DFT results

Task: estimate the r²SCAN result for ZnAlSbTe (Pmn2₁).
Answer: effective static dielectric constant seen by a point charge 11.2